Calculated properties

r²SCAN run on amorphous ternary oxide containing gallium and zinc in a mole ratio of 1 to 2, Zn atom (with a share of the trapped electrons; neighbours O at 1.96, 2.03 and 2.06 Å; nearest metal Zn at 2.40 Å; 1.92 Å from the defect) at an O vacancy holding one H (charge -1; as H on metal; the missing O was bonded to 1 Ga and 3 Zn; nearest metals Zn at 1.8 Å, Zn at 1.9 Å, Zn at 1.9 Å, Ga at 2.3 Å and Zn at 3.2 Å) (remark: not checked against measurements; a learned potential made the glass; metals trap two of the electrons, and in HSE06 such forms are almost never as stable as charge +1; without the cell's charged background, about 0.2 eV higher per unit of positive charge; with the core hole its sign may differ) finished: initial-state Zn 1s binding-energy shift (relative to its element's mean in the defect-free film) = 0.59 eV, initial-state Zn 1s binding-energy shift (relative to the same atom without the defect) = 0.36 eV
r²SCAN run on amorphous ternary oxide containing gallium and zinc in a mole ratio of 5 to 1, Zn atom (bonded to 4 O; to 5 O without the defect; 3.73 Å from the defect) at interstitial H (charge +1; as a hydroxyl; nearest metals Ga at 2.5 Å, Ga at 2.5 Å, Ga at 2.8 Å, Zn at 3.1 Å and Zn at 3.3 Å) (remark: not checked against measurements; a learned potential made the glass; without the cell's charged background, about 0.2 eV higher per unit of positive charge; with the core hole its sign may differ) finished: initial-state Zn 1s binding-energy shift (relative to its element's mean in the defect-free film) = 0.15 eV, initial-state Zn 1s binding-energy shift (relative to the same atom without the defect) = 0.24 eV